Calculated properties

PBEsol on HSE06 geometries gives Tc on Ti's site in tetragonal SrTiO3 (I4/mcm) (charge 0, spin 3/2, about C1 symmetry, nucleus: Ti with 6 O at 1.88 to 2.05 Å, 3.9 Å from the atom with the most spin, mean of 3 alike) (remark: hardly checked against measurements for such a metal; some of the distortion may be the host's own) a ⁴⁷Ti Fermi contact term a_iso of 1.11 MHz and a ⁴⁷Ti anisotropic hyperfine coupling b (A∥ = a + 2b) of -0.13 MHz. DD-PBE0 on HSE06 geometries gives Al_Ti–N_O in anatase (O2Ti) (charge +1, spin 1/2, about Cs symmetry, nucleus: Ti with 5 O at 1.87 to 2.02 Å and 1 N at 1.95 Å, 1.95 Å from the atom with the most spin) a ⁴⁷Ti Fermi contact term a_iso of 4.79 MHz, a ⁴⁷Ti anisotropic hyperfine coupling b (A∥ = a + 2b) of 0.73 MHz, an e²qQ/h of ⁴⁷Ti of 31.8 MHz and a spin-up minus spin-down electron count in the atom's Voronoi cell of 0.013 electrons. PBEsol on HSE06 geometries predicts that Sc_Hf–Ti_Hf in ordered Hf0.5Zr0.5O2 (Pc, monoclinic) (polar orthorhombic phase, Hf and Zr in alternate (001) planes, charge 0, spin 1/2, about C1 symmetry, nucleus: Ti with 7 O at 1.86 to 2.34 Å, part of the defect, 2.16 Å from the atom with the most spin) (remark: transition-metal guests' couplings missed their lab check; a lower, rearranged state exists; much of the isotropic part may be the PAW potential's error; the orbital term is left out, and may be large) has a ⁴⁷Ti Fermi contact term a_iso of 2.35 MHz. DD-PBE0 on HSE06 geometries gives Ti on La's site in hexagonal La2O3 (P-3m1) (charge 0, spin 1/2, about Cs symmetry, nucleus: Ti with 4 O at 1.91 to 2.03 Å, part of the defect and with the most spin) (remark: transition-metal guests' couplings missed their lab check; much of the isotropic part may be the PAW potential's error; the orbital term is left out, and may be large) a ⁴⁷Ti Fermi contact term a_iso of 44.0 MHz.